Q: What does DFT-r2SCAN give for the hydrogen interstitial (Hᵢ) in alpha-SnO (charge +1, C1 but nearly Cs symmetry, local vibrational mode: the 3rd highest of 3, a bend or wag of H across its bond to O) (remark: the structure may be metastable in r2SCAN)?
A: The ω_harm is 802 cm⁻¹, the harmonic frequency with the defect's H replaced by D is 592 cm⁻¹ and the ω_harm (¹⁶O→¹⁸O, one O at 0.99 Å from defect H) is 800 cm⁻¹.

Task: estimate the DFT-r2SCAN result for Mg on Ga's site next to interstitial Be in wurtzite GaN (P63mc) (charge +1).
Answer: Ga Bader charge (mean of 2 atoms, 3.2 Å from defect centre) 1.62 e, Q_Ga (Bader, single atom at r = 3.7 Å from the defect centre) 1.60 e, Ga Bader charge (mean of 2 atoms, 3.9 Å from defect centre) 1.61 e, Q_Ga (Bader, single atom at r = 4.0 Å from the defect centre) 1.61 e and Q_Ga (Bader, single atom at r = 4.7 Å from the defect centre) 1.62 e

Task: estimate the HSE06 on r2SCAN+rVV10 geometries result for Tb-doped tetragonal (P42/nmc) Hf₀.₅Zr₀.₅O₂ with Tb on 6.25% of cation sites and compensating vacancies on 1.56% of O sites (zero pressure, one Hf₁₅Zr₁₅Tb₂O₆₃ SQS) (remark: not checked against measurements; 4f levels left out).
Answer: HOMO energy relative to the polar Pca2_1 phase, anion-aligned -0.10 eV and conduction-band-minimum shift from the polar Pca21 phase's value, anion-aligned 0.82 eV

Task: estimate the r2SCAN on HSE06 geometries result for a ruthenium dopant on a silicon site (RuSi) in 4H-SiC (4H polytype, charge -1, spin 1/2, on the hexagonal site of Si, about Cs symmetry, nucleus: C with 3 Si at 1.85 to 1.87 Å and 1 Ru at 2.00 Å, 2.0 Å from the atom with the most spin, mean of 2 alike).
Answer: net unpaired spin inside the atomic Voronoi polyhedron 0.036 electrons